Computed values

MnS2 (P-3m1), sheet, 1 layer; HSE03; net magnetic moment: 1.00 μB/atom
CsRbTlSb(010) (Imm2), film thickness 9.3 Å; TM; computed band gap: 0.00 eV
Ca3NTe (Pm-3m), neutral V_Te defect, calculated in a cell of 40 atoms; r²SCAN; mean outward shift of the defect site's first shell of neighbours: -0.062 Å; largest shift of a host atom: 0.062 Å
BaMgPF(100) (P4/nmm), film thickness 8.6 Å; HSE06; ionization energy: 4.08 eV
ScHf2NiCu2Al3 (Amm2), neutral V_Cu defect, 36-atom supercell, referenced to the pure elements; PBEsol; formation energy: 1.73 eV
GaPOS3 (P1), neutral V_Ga defect, 36-atom supercell, referenced to the pure elements; PBEsol; formation energy: 4.20 eV
LiCu3MnSe4 (P-43m), neutral V_Mn defect, calculated in a cell of 36 atoms; PBEsol; mean outward shift of the defect site's first shell of neighbours: -0.024 Å; largest shift of a host atom: 0.080 Å
Zn5S2SeTe2 (R3m); N12 (remark: doubtful: it includes the strain energy of another functional's geometry); formation energy: -0.53 eV/atom
Mg5LaY2 (I4/mmm), neutral Y vacancy, 40-atom cell; r²SCAN; mean outward shift of the defect site's first shell of neighbours: -0.096 Å; largest shift of a host atom: 0.378 Å
La5Pd2Ga (Fmmm), neutral Pd interstitial, 32-atom cell, from the pure elements; PET-MAD-S 1.6 (machine-learned potential); formation energy: -0.93 eV
AgCuNiSn(010) (Ama2), film thickness 8.9 Å; PBEsol (remark: doubtful); density of states within about 0.2 eV of the Fermi level: 0.523 states/eV per atom
SiO2 (C2), Sb substituting for Si (site 4 of 4), 5% Sb; HSE06; computed widest gap near the Fermi level: 3.222 eV; computed gap between filled and empty levels: 2.237 eV; net spin moment of the cell: 1 μB; largest spin moment on one atom: 0.371 μB; vs measured: undoped SiO2 (phase not stated): band gap 9.0 eV (indirect)
InAl4P3Sb2 (R3m); PBEsol; hole mass (harmonic mean over directions): 0.225 m_e; shear modulus (Hill average): 34.22 GPa; Young's modulus (Hill average): 87.56 GPa; elastic constant C11: 117.4 GPa; elastic constant C12: 42.09 GPa
ZrNb2MoN4(11-20) (P3m1), film thickness 4.5 Å; LDA; density of states within about 0.2 eV of the Fermi level: 0.714 states/eV per atom
SrCo2Sb2 (I4/mmm); PET-OMat-S (machine-learned potential); lowest optical phonon at the zone centre (negative if imaginary): 66.65 cm⁻¹
Hf2Zr3S7Se3 (Cm), two-dimensional (2D) nanosheet, 1-layer-thick film; r2SCAN+D3(BJ); cleavage energy: 0.33 J/m2
PtAg3HgCu3 (Pmmm); HSE06; density of states within about 0.4 eV of the Fermi level: 0.221 states/eV per atom
Mg2Y2Rh4SnSi3 (Cm); HSE06 (remark: doubtful: it includes the strain energy of another functional's geometry); formation energy: -0.96 eV/atom
Fe2PtNi (I4/mmm), Ru_Fe defect, 1 of 16 replaced; N12 (remark: doubtful); net spin moment of the cell: 47.93 μB
lime (CaO), Re_Ca defect, 1 of 16 replaced; HSE06; net spin moment of the cell: 1 μB; largest spin moment on one atom: 0.926 μB
Li2UMo2O10 (P-1), F_O defect (site 4 of 5), 10% F-doped; HSE06; computed widest gap near the Fermi level: 2.391 eV; computed gap between filled and empty levels: 1.728 eV; net spin moment of the cell: 1 μB; largest spin moment on one atom: 0.395 μB
SnSbAs2 (R3m), Bi substituting for Sn, 25% Bi; r2SCAN+rVV10; density of states within about 0.4 eV of the Fermi level: 0.341 states/eV per atom
SrO4Cl2, neutral V_O defect in a sheet, 28-atom supercell, referenced to the pure elements; HSE06 (remark: doubtful: it includes the strain energy of another functional's geometry); formation energy: 0.25 eV
HfRh6SiP3 (P-6), C_P defect, 11.1% C-doped; r²SCAN; density of states within about 0.4 eV of the Fermi level: 0.423 states/eV per atom
BaPtZn3 (I4mm); r²SCAN; lattice constant a: 4.486 Å; lattice constant c: 10.61 Å
Ca2Cu3Zn (P63/mmc); MACE-MPA-0 (machine-learned potential); elastic constant C44: 22.71 GPa; Poisson's ratio (Hill average): 0.300; longitudinal speed of sound in a polycrystal: 4.184 km/s; transverse speed of sound in a polycrystal: 2.236 km/s; elastic Debye temperature: 282.1 K
Au2Cu3Al2(001) (C2/m), film thickness 18.9 Å; r²SCAN; work function: 4.40 eV
UBiTe (P4/nmm), (100) surface, 10.9 Å film; HSE06; net magnetic moment: 0.87 μB/atom
Ta3Si5C8 (Pm), B_Si defect (site 3 of 5), 1 of 10 replaced; r2SCAN+SOC; density of states within about 0.4 eV of the Fermi level: 0.317 states/eV per atom
Al2NP (Pmc21), C_P defect, 12.5% C-doped; mBJ; computed widest gap near the Fermi level: 1.419 eV; computed gap between filled and empty levels: 0.000 eV
Pd3In (Pm-3m), Co_Pd defect, 1 of 24 replaced; PBEsol; substitution energy: 0.95 eV
Pd8SbSe2 (C2/m), (100) surface, 13.9 Å film; HSE06; density of states within about 0.2 eV of the Fermi level: 0.321 states/eV per atom